| formula | space group | case | method | remark | result | experiment |
|---|---|---|---|---|---|---|
| NiCu6 | C2/m | - | GGA-PBEsol | - | electronic density of states near the Fermi level (within about 0.2 eV) 0.429 states/eV per atom | - |
| Fe3Si | P63/mmc | - | r²SCAN | - | electronic density of states near the Fermi level (within about 0.4 eV) 0.582 states/eV per atom; spin polarization P close to the Fermi level -28.36 %; largest local magnetic moment (spin contribution) 2.481 μ_B | Fe3Si (D0_3 (AlFe3 type), Fm-3m): ordered moment = 2.2 μB (for Fe, 0 K, C site) |
| (110) IrCoPtAl surface | P4mm | 5.9 Å film | SCAN+rVV10 | - | WF 5.0 eV | - |
| (100) ZrPd6Au2 surface | C2/m | 8.4 Å film | HISS | - | calculated VBM–CBM gap 0.0 eV | - |
| Cs2HfCl4Br2 | C2/m | (100) surface, 6.4 Å film | HISS+SOC | - | calculated direct band gap 5.576 eV | - |
| IrCuIn4 | Fmmm | neutral In-on-Ir antisite, 24-atom cell, from the pure elements | mBEEF | doubtful: it includes the strain energy of another functional's geometry | E_f 1.2 eV | - |
| Mg2GeO4 | Fd-3m | Br substitutional on O, 1 in 32 | SCAN | - | total spin magnetic moment of the cell 1 μ_B; largest local magnetic moment (spin contribution) 0.283 μ_B | - |
| Pd3Se2 | R32 | - | GGA-PBEsol | - | electronic density of states near the Fermi level (within about 0.2 eV) 0.352 states/eV per atom; G_H 35.09 GPa; Hill Young's modulus E_H 95.02 GPa; elastic stiffness c11 167.0 GPa; elastic stiffness c12 108.8 GPa; elastic stiffness c13 66.68 GPa | - |